DFT results

formula & symmetry & case & functional & remark & isotropic ²⁷Al hyperfine coupling a [MHz] & axial ²⁷Al hyperfine coupling b (A∥ = a + 2b) [MHz] \\
\hline
wurtzite aluminum nitride & - & nearest-neighbor Si$_{Al}$–Y$_{Al}$ pair, charge 0, spin 1/2, about C1 symmetry, nucleus: Al with 4 N at 1.88 to 1.90 Å, 3.12 Å from the atom with the most spin & DD-PBE0 on HSE06 geometries & the isotropic part lacks core polarization & 55.2 & 2.60 \\
alpha-alumina & - & nearest-neighbor Ca$_{Al}$–Y$_{Al}$ pair, charge 0, spin 1/2, about C1 symmetry, nucleus: Al with 6 O at 1.84 to 1.98 Å, 1.98 Å from the atom with the most spin & r2SCAN on HSE06 geometries & the isotropic part lacks core polarization & -12.2 & 1.41 \\
disilicon dinitride oxide & No. 36 & nearest-neighbor Al$_{Si}$–F$_{O}$ pair, charge -1, spin 1/2, about C1 symmetry, nucleus: Al with 3 N at 1.83 to 1.87 Å and 1 F at 1.84 Å, part of the defect, 2.86 Å from the atom with the most spin & r2SCAN on HSE06 geometries & this charge is never the stable one; the isotropic part lacks core polarization & 60.2 & 7.86 \\
cubic diamond (carbon) & - & nearest-neighbor Al$_{C}$–B$_{C}$ pair, charge -1, spin 1/2, about C3v symmetry, nucleus: Al with 3 C at 1.78 Å and 1 B at 1.86 Å, part of the defect, 1.86 Å from the atom with the most spin & PBEsol on HSE06 geometries & the isotropic part lacks core polarization & 148 & 47.0 \\
hexagonal La2O3 & P-3m1 & Al on La's site next to N on O's site, charge 0, spin 1/2, on the O site with 6 La at a mean 2.73 Å, about Cs symmetry, nucleus: Al with 4 O at 1.79 to 1.81 Å, part of the defect, 3.57 Å from the atom with the most spin & r2SCAN on HSE06 geometries & this charge is never the stable one; the isotropic part lacks core polarization & -1.54 & 0.40 \\
bixbyite yttrium oxide & - & Al$_{Y}$, charge +1, spin 1/2, on the Y site with 6 O at a mean 2.28 Å, about C1 symmetry, nucleus: Al with 4 O at 1.82 to 1.88 Å, part of the defect, 2.89 Å from the atom with the most spin & HSE06 & the isotropic part lacks core polarization & -4.84 & 0.39 \\